| formula | symmetry | theory | bulk modulus [GPa] |
|---|---|---|---|
| Ca₃PF₃ | Pm-3m | DFT-PBE | 48 |